DFT results

| crystal | symmetry | functional | result |
|---|---|---|---|
| Ni₈RhS₈ | Fm3̄m, #225 | DFT (r2SCAN) | m(Ni) 0.35 Bohr magnetons; m(Rh) 0.15 Bohr magnetons |
| Fe₂Pd₉In | P4/mmm, #123 | DFT (r2SCAN) | m(Fe) 3.55 Bohr magnetons |
| CeCmV₂O₈ | I4̄m2, #119 | r²SCAN+U | m(Ce) 0.93 Bohr magnetons; μ_Cm 6.47 Bohr magnetons |
| CsMnRhAs₂ | I4̄m2, #119 | DFT (r2SCAN) | m(Cs) -0.03 Bohr magnetons; m(Mn) 3.11 Bohr magnetons; m(Rh) -0.49 Bohr magnetons; m(As) -0.18 Bohr magnetons |
| NiBO₃ | R3̄c, #167 | r²SCAN+U | m(Ni) 1.28 Bohr magnetons; m(O) -0.08 Bohr magnetons |
| ScZr₅Zn₄ | P4/mmm, #123 | DFT (r2SCAN) | m(Sc) 0.20 Bohr magnetons |
| K2TlWBr8 | P-1 | r²SCAN+U+rVV10 | m(Tl) -0.19 Bohr magnetons; m(W) 1.34 Bohr magnetons |
| PaNpVO₆ | P3̄1c, #163 | r²SCAN+U | m(Pa) 0.05 Bohr magnetons; m(Np) 2.70 Bohr magnetons; m(V) 1.49 Bohr magnetons |
| CrFe₄Rh₅ | P4/mmm, #123 | DFT (r2SCAN) | m(Cr) 2.88 Bohr magnetons |
| FeNi₄Cu₂ | C2/m, #12 | DFT (r2SCAN) | m(Fe) 3.10 Bohr magnetons; m(Cu) 0.04 Bohr magnetons |
| Sc₃PaS₆ | P2₁/m, #11 | DFT (r2SCAN) | m(Pa) 1.06 Bohr magnetons |
| Sc₄ZrCo | P4/mmm, #123 | DFT (r2SCAN) | m(Co) 1.40 Bohr magnetons |